- otherwise clean Si(001)-2×1, band of the Si-Cl stretch of Cl bonded to Si (one mode per cell) at the reacting site before the step Cl* + H* → HCl(g) (at neighbouring atoms of two dimers in one row (Si-Cl and Ge-H)), 2.4 nm² cell: rev-vdW-DF2 (remark: not checked against measurements) I_IR per cell (E ⊥ surface) 24 km/mol
- a (001) superlattice of anatase TiO2 and ZrO2, 2 and 1 cation planes in turn, stress-free, space group C2/c, the ideal anatase cell's axes a ≤ b, single domain at 0 K and fixed strain: GGA-PBEsol (remark: the same calculation in r2SCAN+rVV10 missed its lab check) out-of-plane dielectric constant between fields of ±1 MV/cm 22.9, P(1 MV/cm) − P(0) normal to the layers 1.94 μC/cm2, volumetric energy density on charging to 1 MV cm⁻¹ perpendicular to the layer planes 0.96 J/cm³